| crystal | system | method | result |
|---|---|---|---|
| wurtzite GaN | scandium–boron complex (Sc_{Ga}–B_{Ga}), charge state 0, Cs symmetry | DFT-r2SCAN | average distance between the defect B atom and 3 neighboring N atoms 1.633 Å; total magnetic moment (spin contribution) 0 μB |
| the reactant complex of the gas-phase protolysis Cu(dmap)2 + (CH3)2NNH2 → Cu(CH3N(CH3)NH)(dmap) + Hdmap | doublet; Hdmap: 1-dimethylamino-2-propanol, dmap: 1-dimethylamino-2-propoxide | ωB97X-D3(BJ) | r(Cu–O) of the scissile bond 1.91 Å; Cu-O MBO (bond broken on reaction) 1.00; r(H–N) of the scissile bond 1.02 Å; H-N MBO (bond broken on reaction) 0.96; d(Cu–N) for the bond formed by the reaction 2.29 Å; Mayer bond order (MBO) of the Cu–N bond created during the reaction 0.24 |